First-principles data

| formula | symmetry | case | method | remark | result |
|---|---|---|---|---|---|
| monoclinic zirconia | P21/c | Ge–Nb defect pair (GeZr–NbZr), most stable configuration of each charge state | r²SCAN | the supercell may bias an open shell's anisotropy; not checked against measurements | lowest principal value of the elastic dipole (positive if it expands the crystal) (charge -2, Fermi level at the valence band top) 3.7 eV; middle principal value of the elastic dipole (positive if it expands the crystal) (charge -2, Fermi level at the valence band top) 6.2 eV; highest principal value of the elastic dipole (positive if it expands the crystal) (charge -2, Fermi level at the valence band top) 15.5 eV |
| alpha-alumina | - | La–Zr defect pair (LaAl–ZrAl), most stable configuration of each charge state | HSE | the supercell may bias an open shell's anisotropy; not checked against measurements | lowest principal value of the elastic dipole (positive if it expands the crystal) (charge 0) 33.0 eV; middle principal value of the elastic dipole (positive if it expands the crystal) (charge 0) 58.2 eV; highest principal value of the elastic dipole (positive if it expands the crystal) (charge 0) 58.2 eV |